DFT results

formula & symmetry & theory & result & experiment \\
\hline
Pd$_{2}$Be & I4/mmm & r²SCAN & real part of the dielectric function at 633 nm -7.3; imaginary part of the dielectric function at 633 nm 16 & - \\
Ag$_{2}$Se & P2$_{1}$2$_{1}$2$_{1}$ & r²SCAN & PDOS(E$_{F}$) of silver 4d orbitals per eV per atom of Ag 0.007; PDOS(E$_{F}$) of selenium 4p orbitals per eV per atom of Se 0.035 & - \\
La$_{3}$PdPt$_{2}$Pb$_{3}$ & P$\bar{6}$2m & r²SCAN & Pt 5d PDOS per atom integrated over occupied states 9.0; Pt 5d-band center vs. E$_{F}$ (occupied states) -3.35 eV; Pb 6s PDOS per atom integrated over occupied states 1.5; Pb 6s-band center vs. E$_{F}$ (occupied states) -8.93 eV; Pb 6p PDOS per atom integrated over occupied states 2.6; Pb 6p-band center vs. E$_{F}$ (occupied states) -2.58 eV & - \\
TiNbWIr & F$\bar{4}$3m & r²SCAN & interband ε$_{2}$ at 3 eV 28; interband ε$_{2}$ at 5 eV 17 & - \\
B-type Tm$_{2}$O$_{3}$ & - & r²SCAN & enthalpy of formation -4.0 eV atom⁻¹ & Tm2O3 (Ia-3): formation enthalpy = -451.8 kcal/mol (298 K, combustion calorimetry) \\
La$_{2}$Au$_{4}$ZnSn & P$\bar{3}$m1 & r²SCAN & interband ε$_{2}$ at 0.5 eV 63; interband ε$_{2}$ at 0.75 eV 46; interband ε$_{2}$ at 1 eV 33; interband ε$_{2}$ at 1.25 eV 18; interband ε$_{2}$ at 1.5 eV 14; interband ε$_{2}$ at 2 eV 14 & - \\
RbPuTeCl$_{2}$ & Cmcm & r2SCAN+rVV10 & modulus of the Pu atomic spin moment with SO coupling 4.47 μB; total spin moment (SOC included) 4.84 μB per formula unit & - \\
ZrPt$_{7}$Si$_{2}$ & I4/mmm & r²SCAN & nearest-neighbour Pt–Si distance 2.46 angstrom; nearest-neighbour Zr–Pt distance 2.82 angstrom & - \\
CdGeIrO$_{6}$ & P$\bar{3}$1c & r²SCAN & electron effective mass 1.80 m0 & - \\
Ac$_{2}$PH$_{2}$Br & P$\bar{3}$m1 & r²SCAN & enthalpy of formation -1.4 eV atom⁻¹ & - \\
YAcUO6 & P-31c & r²SCAN & U 6d PDOS per atom integrated over occupied states 1.7; occupied U 6d band center relative to the valence band maximum -2.92 eV; U 5f PDOS per atom integrated over occupied states 2.4; occupied U 5f band center relative to the valence band maximum -1.61 eV; O 2p PDOS per atom integrated over occupied states 4.7; occupied O 2p band center relative to the valence band maximum -1.76 eV & - \\
La2Ru2Ge & C2/c & r²SCAN & CIE L* 80; a* coordinate in CIELAB color space 0.00; b* value 1; CIELAB chroma 1 & - \\
LiCrW$_{2}$O$_{8}$ & C2/c & r2SCAN+U & energy above the convex hull 0.0 meV atom⁻¹; calculated density 7.18 g/cc & - \\
Eu$_{2}$SnO$_{4}$ & Pbam & r²SCAN & ρλ figure of merit along the worst transport axis 138 ×10⁻¹⁶ Ω m²; current spin polarization -64 % & - \\
Pb$_{3}$Cu$_{3}$(PO$_{4}$)$_{4}$ & C2/c & r²SCAN & elastic tensor component C$_{11}$ 138 GPa; elastic tensor component C$_{12}$ 38.7 GPa; elastic tensor component C$_{13}$ 61.4 GPa; elastic tensor component C$_{22}$ 98.7 GPa; elastic tensor component C$_{23}$ 43.1 GPa; elastic tensor component C$_{33}$ 122 GPa & - \\
MgPSeS2 & C2/m & r2SCAN+rVV10 & average Bader volume of Mg 5.9 Å3; average Bader volume of P 12.0 Å3; average Bader volume of Se 32.4 Å3; average Bader volume of S 30.2 Å3 & - \\